BaPt2Si2 (space group P4/nmm); GGA-PBE; formation energy -0.82 eV/atom
rubidium calcium trichloride (space group R-3c, no. 167); r2SCAN+rVV10; formation energy -2.64 eV/atom
NiRh (space group P4/mmm); GGA-PBEsol; formation energy 0.05 eV/atom
Hf3Ta2Ge3C (space group C2/m, no. 12); r2SCAN meta-GGA; formation energy -0.74 eV/atom
beta-TiFeH (space group Pmma, no. 51); r2SCAN meta-GGA; formation energy -0.26 eV/atom
HfCoSi (space group Pnma, no. 62); r2SCAN meta-GGA; formation energy -0.80 eV/atom
TiTa4As3P2 (space group P63/mmc); r2SCAN meta-GGA; formation energy -0.85 eV/atom
calcium metagermanate (space group R-3, no. 148); GGA-PBE; formation energy -2.22 eV/atom; vs experiment: CaGeO3 (triclinic, P-1): formation enthalpy -1285.3 kJ/mol (298 K)
LuAuSe2 (space group C2/m); r2SCAN+rVV10; formation energy -1.21 eV/atom
K4ZnTlP3 (space group P-6, no. 174); r2SCAN meta-GGA; formation energy -0.35 eV/atom
Mn3Os (space group I4/mmm, no. 139); GGA-PBE; formation energy 0.03 eV/atom
Li4Cu2S3 (space group Cmcm, no. 63); r2SCAN+rVV10; formation energy -1.05 eV/atom
CrRh3 (space group P6_3/mmc, no. 194); r2SCAN meta-GGA; formation energy -0.13 eV/atom
La3Al4B12 (space group I4/mmm, no. 139); GGA-PBE; formation energy -0.46 eV/atom
LaInBr4 (space group I4_1/amd, no. 141); optB86b-vdW; formation energy -1.54 eV/atom
BaIrPH (space group P4/nmm); r2SCAN meta-GGA; formation energy -0.85 eV/atom
KHgF3 (space group Pm-3m, no. 221); r2SCAN meta-GGA; formation energy -2.12 eV/atom
KSi2N3 (space group Cmc2_1, no. 36); r2SCAN+rVV10; formation energy -1.19 eV/atom
Li3Ni2Si2 (space group R-3m, no. 166), NSP calculation; r2SCAN meta-GGA; formation energy -0.38 eV/atom
silver(I) selenide (space group I4_1/acd, no. 142), NSP calculation; r2SCAN meta-GGA; formation energy -0.09 eV/atom; vs experiment: Ag2Se (P212121): formation enthalpy -37.67 kJ/mol, or -0.1301 eV/atom
NiVCl6 (space group R3, no. 146); r2SCAN+U; formation energy -1.14 eV/atom
RhMoCl6 (space group P2/c); r2SCAN+rVV10; formation energy -1.10 eV/atom
K4Sc5S10 (space group C2/m, no. 12); r2SCAN meta-GGA; formation energy -1.96 eV/atom
BeFe2O4 (space group C2); r2SCAN+U; formation energy -1.82 eV/atom